Computed values

Cu3SiO4 (I-42m) / DFT-r2SCAN / EFG V_zz (Si): 0.24 ×10²¹ V/m² / quadrupole asymmetry parameter for silicon: 0.00 / EFG V_zz (O): 3.28 ×10²¹ V/m² / quadrupole asymmetry parameter for oxygen: 0.57 / magnitude of the O quadrupole coupling constant: 2.03 MHz / highest-frequency O NQR line: 0.576 MHz
Zr2CrB6 (P6/mmm) / DFT-r2SCAN / EFG V_zz (Zr): 3.89 ×10²¹ V/m² / quadrupole asymmetry parameter for zirconium: 0.00 / magnitude of the Zr quadrupole coupling constant: 16.5 MHz / highest-frequency Zr NQR line: 4.96 MHz / EFG V_zz (Cr): 2.76 ×10²¹ V/m² / quadrupole asymmetry parameter for chromium: 0.00
AlSbO4 (Pnc2) / DFT-r2SCAN / EFG V_zz (Al): 0.60 ×10²¹ V/m² / quadrupole asymmetry parameter for aluminum: 0.71 / magnitude of the Al quadrupole coupling constant: 2.14 MHz / highest-frequency Al NQR line: 0.593 MHz / EFG V_zz (Sb): -12.3 ×10²¹ V/m² / quadrupole asymmetry parameter for antimony: 0.38
Sr2Au9Zn3 (C222) / DFT-r2SCAN / EFG V_zz (Sr): -0.34 ×10²¹ V/m² / quadrupole asymmetry parameter for strontium: 0.30 / magnitude of the Sr quadrupole coupling constant: 2.53 MHz / highest-frequency Sr NQR line: 0.419 MHz